Computed values

r²SCAN run on La2MnFe3Si4 [C222] finished: mass per unit volume = 5.83 g/cc, decomposition energy (negative if stable) = 32 meV atom⁻¹, cohesive energy per atom = 4.88 eV/atom, total DOS at the Fermi energy = 0.49 per eV per atom
r2SCAN+U, with Eu²⁺ and U = 5 eV run on rock-salt europium selenide finished: position of the lowest unoccupied 4f level (r2SCAN+U) = 9.6 eV, r2SCAN+U energy of the highest occupied 4f state = -0.7 eV
r2SCAN+U fit to orders run on FeVO4H [Cc], transition: Néel finished: Néel temperature in the mean-field approximation from a fit to the energies of magnetic configurations = 367 K, Weiss constant from a fit to ordered spin states = -405 K
r²SCAN run on K2MgFeF6 [P4/mmm] finished: magnetization M = 0.00 μB per atom
HSE run on Ra2BiTaO6 [R-3] finished: calculated band gap E_g = 3.79 eV
r2SCAN+U run on nickel orthotellurate [P1] finished: mass per unit volume = 6.25 g/cc, decomposition energy (negative if stable) = 29 meV atom⁻¹
r²SCAN run on AlRhHf [Pnma] finished: atomic volume = 16.8 Å³ per atom
r2SCAN+U run on RuFeLiO4 [Imma] finished: calculated band gap E_g = 0.06 eV
HSEsol run on Mg2BaAs2 [I4/mmm] finished: formation energy from the elements = -1.07 eV/atom
r²SCAN run on Zr2As [I4/mcm] finished: mass per unit volume = 7.18 g/cc, decomposition energy (negative if stable) = 62 meV atom⁻¹, cohesive energy per atom = 5.74 eV/atom, total DOS at the Fermi energy = 0.52 per eV per atom
HSE run on CsPS3 [R3] finished: calculated direct band gap = 3.81 eV
GGA-PBEsol run on CoCrSi [P3m1] finished: formation energy from the elements = -0.40 eV/atom
r²SCAN run on ZrMoGe [Pnma] finished: bulk modulus K = 179 GPa
r2SCAN+U run on Co2Li3O5 [C2] finished: mass per unit volume = 4.59 g/cc, decomposition energy (negative if stable) = 34 meV atom⁻¹
HSE06+D3 run on GaSe [C2/m] finished: calculated direct band gap = 2.47 eV, mass per unit volume = 4.73 g/cc [lab value: GaSe (mixed γ-ε): smallest direct gap 2.13 eV (single crystal, 1.5 K, at zone centre, mixed γ-ε stacking, exciton series fit); GaSe (phase not stated): density 5.03 g/cm³ (298 K)]
r²SCAN run on Al2Cu9Li5Si4 [Pmm2] finished: mass per unit volume = 5.36 g/cc, decomposition energy (negative if stable) = 17 meV atom⁻¹, cohesive energy per atom = 3.66 eV/atom, total DOS at the Fermi energy = 0.19 per eV per atom